First-principles data

* ScPd6Te in P4/mmm: PBEsol density of states within about 0.2 eV of the Fermi level 0.572 states/eV per atom, shear modulus (Hill average) 58.38 GPa, Young's modulus (Hill average) 156.8 GPa, elastic constant C11 229.3 GPa, elastic constant C12 136.6 GPa, elastic constant C13 137.0 GPa
* SrGa6 in P4/mmm: PBEsol density of states within about 0.2 eV of the Fermi level 0.326 states/eV per atom
* Nb4CdGaC2 in P-6m2: PBEsol density of states within about 0.2 eV of the Fermi level 0.384 states/eV per atom
* RuNiCu in Imm2, at 5 GPa: WC density of states within about 0.2 eV of the Fermi level 1.478 states/eV per atom, mean Fermi velocity 2.089 10⁵ m/s
* Ti2CoSi2 in P4/mbm: LDA density of states within about 0.2 eV of the Fermi level 0.504 states/eV per atom
* Zr3PO in R-3: HSE06 density of states within about 0.2 eV of the Fermi level 0.252 states/eV per atom
* Cs3Hg3P2 in R-3m: mTASK density of states within about 0.2 eV of the Fermi level 0.899 states/eV per atom
* Mg2InO4 in I4/mmm: r²SCAN density of states within about 0.2 eV of the Fermi level 0.846 states/eV per atom
* NbTiSe4 in Cmmm: r²SCAN density of states within about 0.2 eV of the Fermi level 0.541 states/eV per atom
* La3Se4 in R-3m: SOGGA density of states within about 0.2 eV of the Fermi level 0.336 states/eV per atom
* La2Au6Tl in P-3m1, on the lattice of La2Au6Al: optB88-vdW density of states within about 0.2 eV of the Fermi level 0.450 states/eV per atom
* UNi2Ge2 in I4/mmm: PBEsol+SOC (remark: not the ground state) density of states within about 0.2 eV of the Fermi level 1.558 states/eV per atom, largest spin moment on one atom 1.304 μB, largest orbital moment on one atom, in size 2.207 μB
* D019 Ni3Sn: LDA density of states within about 0.2 eV of the Fermi level 0.597 states/eV per atom
* RhLiZnGa in Pm, +2.25% uniaxial strain along [001]: r²SCAN density of states within about 0.2 eV of the Fermi level 0.264 states/eV per atom, energy relative to the unstrained cell 2.801 meV/atom, uniaxial stress, positive in tension 2.949 GPa
* Mg2InAl2 in P2/m: HSE06 (remark: doubtful) density of states within about 0.2 eV of the Fermi level 0.345 states/eV per atom
* TiPt3Zn2 in P4/mmm: PBEsol density of states within about 0.2 eV of the Fermi level 0.571 states/eV per atom
* CaInF6 in Fm-3m: SCAN+rVV10 density of states within about 0.2 eV of the Fermi level 1.756 states/eV per atom
* Ag3Sn4 in P-3m1: LDA (VWN) (remark: doubtful: the average over energy may be far from the value at the Fermi level itself, and can even change the other way) density of states within about 0.2 eV of the Fermi level 0.415 states/eV per atom
* YRu2Cd3 in P6/mmm: HSE06 density of states within about 0.2 eV of the Fermi level 0.784 states/eV per atom
* Ba2IrCuAl4 in Amm2: PBEsol density of states within about 0.2 eV of the Fermi level 0.578 states/eV per atom
* Au4In3Sn3 in P3m1: HSE06 (remark: doubtful) density of states within about 0.2 eV of the Fermi level 0.254 states/eV per atom
* KHg4Bi3 in P4/mmm: HSE12s density of states within about 0.2 eV of the Fermi level 0.309 states/eV per atom
* YbCo2Ga2 in I4/mmm: r²SCAN (remark: doubtful: the average over energy may be far from the value at the Fermi level itself, and can even change the other way) density of states within about 0.2 eV of the Fermi level 1.959 states/eV per atom
* Sr5CaLi4 in P4/mmm, on the lattice of Sr5CaMg4: vdW-DF-cx density of states within about 0.2 eV of the Fermi level 0.900 states/eV per atom